gaseous Ru(CO)(PH3)⁻, doublet, anion of: carbonyl(phosphine)ruthenium; ωB97X-D3(BJ); Ru Hirshfeld charge -0.36 e; net Hirshfeld charge on coordinated CO -0.45 e; Hirshfeld charge of the phosphine ligand -0.19 e; Hirshfeld atomic spin population of ruthenium 1.06; Hirshfeld spin population of the CO ligand -0.07; Hirshfeld spin on the phosphine ligand 0.01